Simulation summary

## Pt2Si [I4/mmm], (101) surface, 16.4 Å slab, relaxed in the 1×1 cell, cut between atomic planes 1.64 Å apart, with Pt outermost on both sides
DFT (r2SCAN) results
workfunction: 5.01 eV
experiment: Pt2Si (I4/mmm): work function = 5.6 eV

## N_O in amorphous In-Zn oxide (In:Zn = 5:1), at an O site originally bonded to Zn at 2.04 Å, In at 2.27 Å, In at 2.32 Å, In at 2.43 Å, In at 2.53 Å, Fermi level at the conduction band minimum, against ½N2 and ½O2
HISS results
remark: a learned potential made the glass; not checked against measurements, and a related check on crystals missed; one site in one model
formation energy at charge +1: 5.31 eV
formation energy at charge -1: 3.94 eV

## Ti3AlC(001)/a-HfO2/Ti3AlC(001) stack, O atom (bonded to 1 Al at 1.85 Å and 3 Hf at 2.04 to 2.76 Å; 1.8 Å into the amorphous HfO2 from the electrode's outer plane) in a stack
DFT (r2SCAN) results
remark: one small model of the interface; the stack's own moments are left out
Bader charge on O in the ground state: -1.53 e
core-hole-induced increase in on-site electron occupation for bands within about 1 eV of E_F: -0.02

## the gas-phase ion-pair formation e⁻ + H3PO3 → PO(OH)2⁺ + H⁻ + e⁻, parent molecule: phosphonic acid
ωB97M-V//ωB97X-D3(BJ) results
remark: not checked against measurements
thermochemical reaction threshold ΔE(0 K): 11.18 eV

## polar orthorhombic (Pca21) Hf0.5Zr0.5O2 with Sc on 6.25% of the cation sites and F on 3.12% of the anion sites, stress-free, one quasi-random Hf15Zr15Sc2O62F2 cell, lowest unconstrained path found for polarization reversal in 32 formula units
HSE06 on r2SCAN+rVV10 geometries results
calculated bandgap (at the transition state): 5.73 eV

## CdTe [F-43m], slip by 1/2[1-10] on (111), in the shuffle set, under 2% tensile biaxial strain in the plane
DFT (r2SCAN) results
remark: not checked against measurements
γ_us (normal relaxation only): 518 mJ/m²
fractional slip displacement at the energy maximum, relaxed only along the plane normal: 0.5
ideal shear strength (atoms relaxed only normal to the slip plane): 3.76 GPa

## gaseous RhBr(CO)3⁻, doublet, anion of: bromotricarbonylrhodium
ωB97X-D3(BJ) results
ZPVE: 0.644 eV
min. harmonic vib. freq.: 30 1/cm
highest ν_harm: 2099 1/cm

## dissociation of SiOC(CF3)(CHC(CF3)(O))* into hfac* and Si* on Rh(211), hfac: hexafluoroacetylacetonate
r2SCAN+rVV10//rev-vdW-DF2 results
remark: not checked against measurements; the slab's lower magnetic state isn't used
reaction energy at infinite separation of the adsorbed species: 0.30 eV